DFT results

Q: What does DFT-r2SCAN give for rhombohedral Ca2LaCu2Al7 intermetallic (No. 166)?
A: The nearest neighbours (Cu–Al) is 2.55 Å, the nearest neighbours (Al–Al) is 2.75 Å, the nearest neighbours (La–Cu) is 3.22 Å and the nearest neighbours (Ca–Al) is 3.26 Å.